Task: estimate the r2SCAN+rVV10 result for HfAcCsS4 (P21/m).
Answer: ⟨q_Bader⟩(Cs) 0.83 e, ⟨q_Bader⟩(Ac) 2.10 e, ⟨q_Bader⟩(Hf) 2.06 e and ⟨q_Bader⟩(S) -1.25 e